First-principles data

Ni2PtAl3 [Cmmm] (on the lattice of Ni2CuAl3) was studied in HSE06 (remark: without LO-TO splitting), where its maximum zone-center phonon frequency (no LO-TO splitting) equals 375 1/cm.
In2AuPt5 [I4/mmm, no. 139] was studied in PET-OMAD-S (machine-learned potential) (remark: without LO-TO splitting), where its maximum zone-center phonon frequency (no LO-TO splitting) equals 187 1/cm.
Within PBEsol+D3(BJ), LaNaTe2 [R-3m, no. 166] (remark: without LO-TO splitting) is found to have a maximum zone-center phonon frequency (no LO-TO splitting) of 167 1/cm.
CoCuTi2 [Imm2] was studied in MACE-MPA-0 (machine-learned potential) (remark: without LO-TO splitting), where its maximum zone-center phonon frequency (no LO-TO splitting) equals 233 1/cm.
Within PBEsol, Al2BP3 [P3m1, no. 156] (external pressure of 1.5 GPa) (remark: without LO-TO splitting) is found to have a maximum zone-center phonon frequency (no LO-TO splitting) of 712 1/cm.
Within PBEsol, PtCs2Cl2Br2 [Pmm2, no. 25] (-1% (001) biaxial strain) (remark: without LO-TO splitting) is found to have a maximum zone-center phonon frequency (no LO-TO splitting) of 314 1/cm.
Mn2B [I4/mcm] was studied in r²SCAN (remark: without LO-TO splitting), where its maximum zone-center phonon frequency (no LO-TO splitting) equals 637 1/cm.
Within rVV10, Mo2ZrS8 [C2/m, no. 12] (remark: without LO-TO splitting) is found to have a maximum zone-center phonon frequency (no LO-TO splitting) of 466 1/cm.
Within PBEsol, Al2CuNiRu2Ti2 [P-4m2, no. 115] (remark: without LO-TO splitting) is found to have a maximum zone-center phonon frequency (no LO-TO splitting) of 345 1/cm.
Within rVV10, AgAuCl4 [C2/c] (+1% biaxial strain in the (001) plane) (remark: without LO-TO splitting) is found to have a maximum zone-center phonon frequency (no LO-TO splitting) of 320 1/cm.
Within PET-OMat-S (machine-learned potential), MnSr2SO6 [Fm-3m, no. 225] (remark: not the ground state; without LO-TO splitting) is found to have a maximum zone-center phonon frequency (no LO-TO splitting) of 724 1/cm.
NiPt2Co [P2/m, no. 10] (-1.2% (001) biaxial strain) was studied in r²SCAN (remark: without LO-TO splitting), where its maximum zone-center phonon frequency (no LO-TO splitting) equals 265 1/cm.
InSc2CuN [P4/mmm, no. 123] was studied in HSE06 (remark: without LO-TO splitting), where its maximum zone-center phonon frequency (no LO-TO splitting) equals 435 1/cm.
In4AlP3Sb2 [Imm2] was studied in HSE06 (remark: without LO-TO splitting), where its maximum zone-center phonon frequency (no LO-TO splitting) equals 370 1/cm.
Within Stillinger-Weber (force field), Hg3Zn5S5Se3 [P3m1] (remark: without LO-TO splitting) is found to have a maximum zone-center phonon frequency (no LO-TO splitting) of 449 1/cm.
Pt2Tl4S2TeSe [Cm, no. 8] (fixed Cs4Pt2S2TeSe cell) was studied in r²SCAN (remark: without LO-TO splitting), where its maximum zone-center phonon frequency (no LO-TO splitting) equals 286 1/cm.